## In<sub>2</sub>PtYb (space group Cmcm, no. 63)
DFT (r2SCAN) results
optical absorption per unit volume of a small spherical particle in water between 400 and 700 nm: 16 μm²/μm³
optical absorption per unit volume of a small spherical particle in water between 700 and 1350 nm: 6.0 μm²/μm³

## Ru<sub>7</sub>W (space group P-6m2, no. 187)
DFT (r2SCAN) results
W 5d electron count per atom (filled states): 4.8
occupied W 5d band center relative to the Fermi level: -3.04 eV
Ru 4d electron count per atom (filled states): 7.2
occupied Ru 4d band center relative to the Fermi level: -3.05 eV